DFT results

* Ge dangling bond (backed by two Si and one Ge) with added H near the interface of SiO2 on relaxed Si0.25Ge0.75(001), in the Si0.25Ge0.75, 0.9 Å away from interface 1: hybrid DFT (HSE06) (remark: one site in one model; shallow levels aren't counted; a lower structure may be missing) stable charge state across the Si0.25Ge0.75 band gap 0.00 e